DFT results

ordered InSe0.5S0.5 (Pmn2_1) by PBEsol => energy of mixing ΔE_mix (reference states: InS and InSe, both in space group Pnnm) 6.274 meV/atom